crystal  system  functional  transition-state interatomic distance of the B–N bond made in the reaction [Å]  transition-state interatomic distance of the C–Ga bond made in the reaction [Å]  TS bond length of the B–C bond that is cleaved [Å]  lower bound on the magnitude of the imaginary frequency at the transition state [cm-1]
bare GaN(101̄0) surface  reaction B(C2H5)3(g) → B(C2H5)2* + C2H5* (dissociative adsorption; B(C2H5)2 goes to the N atom and C2H5 to the Ga atom) at two top atoms that face each other across a trough (bare Ga and bare N), 1.32 nm² supercell  r2SCAN+rVV10  1.59  2.19  2.00  355